Crystal, Symmetry, System, Method, Result
barium zirconium titanium oxide Ba2ZrTiO6, Fm-3m, "O(1s) photoemission peak, reference: IrO2, in space group 136", r²SCAN, E_B measured from E_VBM 527.53 eV; BE shift -2.47 eV; initial-state BE shift -3.67 eV; relaxation contribution to the binding energy shift 1.20 eV
chalcopyrite MgSiP2, -, Mg(2p3/2) photoemission peak, HSE06, E_B measured from E_VBM 48.90 eV